Calculated properties

Sc2Ag2C, slab model of the (11-20) surface, about 10 Å thick (on the ordered crystal's own axes), with Lu for the outermost Sc | r²SCAN | density of electronic states g(E) within roughly 0.2 eV on either side of the Fermi level: 0.432 states/eV per atom